gas-phase dissociative ionization e⁻ + SiH(OEt)3 → SiH(OEt)2⁺ + OEt + 2 e⁻ / ωB97M-V//ωB97X-D3(BJ) (remark: not checked against measurements; a structure keeps a stray imaginary mode) / thermodynamic threshold (T = 0 K): 11.26 eV
gas-phase ion-pair formation e⁻ + GaMe(OEt) → Ga(OEt)⁺ + CH3⁻ + e⁻ / CCSD(T)//ωB97X-D3(BJ) (remark: not checked against measurements) / thermodynamic threshold (T = 0 K): 9.85 eV
dissociative electron attachment to gas-phase CrOCl$_{2}$ yielding O⁻ and CrCl$_{2}$ / B2GP-PLYP-D3(BJ)//ωB97X-D3(BJ) (remark: not checked against measurements; spin-contaminated) / thermodynamic threshold (T = 0 K): 3.42 eV
gas-phase ion-pair formation e⁻ + CF3CF=CHF → CHF=CF⁻ + CF3⁺ + e⁻, parent molecule: (Z)-1,2,3,3,3-pentafluoropropene / B2GP-PLYP-D3(BJ)//ωB97X-D3(BJ) (remark: not checked against measurements) / thermodynamic threshold (T = 0 K): 11.71 eV
gas-phase EI fragmentation pathway ZrCl(OH)$_{2}$ + e⁻ → [ZrCl(OH)]⁺ + OH + 2e⁻ / r2SCAN-D4//ωB97X-D3(BJ) (remark: not checked against measurements) / thermodynamic threshold (T = 0 K): 12.25 eV
dissociative electron capture by gaseous PtS$_{2}$ to give PtS⁻ and atomic sulfur / B2GP-PLYP-D3(BJ)//ωB97X-D3(BJ) (remark: not checked against measurements) / thermodynamic threshold (T = 0 K): 1.18 eV
dissociative electron ionisation of an isolated CoOCl molecule into CoCl⁺, atomic oxygen and 2 outgoing electrons / PBE0-D3(BJ)//ωB97X-D3(BJ) (remark: not checked against measurements) / thermodynamic threshold (T = 0 K): 12.74 eV
the gas-phase dissociative ionization e⁻ + HNCO → HNC⁺ + O + 2 e⁻, parent molecule: isocyanic acid / ωB97M-V//ωB97X-D3(BJ) / thermodynamic threshold (T = 0 K): 17.95 eV